Computed values

cupric selenide (P4/nmm, no. 129), sheet, 3L
functional: LDA (VWN)
theoretical energy gap: 0.0 eV

PtPd2Ni3Si3 (Amm2), (010) surface, 10.6 Å film
functional: PET-OMAD-S (machine-learned potential)
E_surf: 2.0 J m-2